At the vdW-DF-C09 level, a neutral Ge-on-Hf antisite (Ge_Hf) (site 2 of 2) in Hf2TiGeO8 [P2, monoclinic] (36-atom supercell, elemental reference states) (remark: doubtful: it includes the strain energy of another functional's geometry) shows a formation energy E_f of 6.37 eV.
In the lab, bulk Ta (Im-3m) shows a band gap of 0 eV (a metal, no gap). According to HSE06, a (311) slab of bcc tantalum (4.5 Å thick layer) has a theoretical energy gap of 0.00 eV.
At the r²SCAN level, chromium(II) bromide [P42/mnm, tetragonal] shows a largest atomic spin magnetic moment of 3.724 μB.
According to MACE-MPA-0 (machine-learned potential), the neutral Sc vacancy (V_Sc) in K2Sc2Bi2Se (potassium scandium bismuth selenide) [I4/mmm, tetragonal] (35-atom supercell, elemental reference states) (remark: doubtful: the cell, or its vacuum, may be too small for this result) has a formation energy E_f of 1.22 eV.